First-principles data

hybrid DFT (HSE06) run on ordered Mg0.75Zn0.25Se in Amm2, #38 (remark: doubtful: it includes the strain energy of another functional's geometry) finished: ΔE_mix vs. P42/mnm MgSe and P42/mnm ZnSe = 8.376 meV/atom